DFT results

- Co2SrAs2 (I4/mmm): LDA (remark: doubtful: it includes the strain energy of another functional's geometry) E_form -0.65 eV atom⁻¹
- ThPS (P4/nmm): r2SCAN E_form -1.78 eV atom⁻¹